formula; symmetry; case; method; remark; result
Al8CaSr3; R3m; substitutional Ba on the Sr site (Ba_Sr) (next to 12 Al, 3 Ca and 1 Sr), substitution level 1/12; r2SCAN+SOC; doubtful; ΔE_sub 0.31 eV
TaNb2TiC4; P4/mmm; substitutional Mo on the Ta site (Mo_Ta), substitution level 1/4; GAM; -; density of electronic states g(E) within roughly 0.4 eV on either side of the Fermi level 0.351 states/eV per atom
WPO5; C2/c; substitutional S on the O site (S_O) (site 1 of 3), substitution level 1/20; HSE06; doubtful: the average over energy may be far from the value at the Fermi level itself, and can even change the other way; density of electronic states g(E) within roughly 0.4 eV on either side of the Fermi level 0.168 states/eV per atom
Rh2RuTa; Cmcm; -; SOGGA; -; heat of formation -0.45 eV atom⁻¹
InAu5Sb2; P21/m; -; PET-OMAD-S (machine-learned potential); -; bulk modulus B_0 75 GPa
HfAg2Cl6; -; neutral vacant Hf site (Va_Hf) in a sheet, 36-atom simulation cell; r2SCAN+D3(BJ); -; "total spin magnetic moment of the cell 4 Bohr magnetons; maximum local spin moment 0.269 Bohr magnetons"
ScMgS2; R-3m; (11-20) face, slab thickness = 9.0 Å; PET-OMat-S (machine-learned potential); -; E_surf 0.91 J/m^2
BiSn2SbSe5; Cm; neutral vacant Se site (Va_Se) (site 4 of 5), 36-atom simulation cell; HSE06; doubtful; "calculated width of the largest electronic gap close to E_F 0.287 eV; calculated energy separation between the highest filled and lowest empty states 0.287 eV"